Simulation summary

crystal  case  method  remark  shift of the vacuum level by the adsorbate (relative to the adsorbate-free surface) [eV]
OH-terminated α-cristobalite SiO₂(101) bearing 4.9 single Si–OH groups per square nanometer  adsorbed product of the step O-Fe(C5H5)* + HCOOH → O-Fe(O2CH)* + CpH (earlier: FeCp2 binds at O-H and loses Cp as CpH), adsorbed at a surface density of 0.61 × 10¹⁴ per cm²  r2SCAN on r2SCAN+rVV10 geometries  the product may have lower forms  -0.17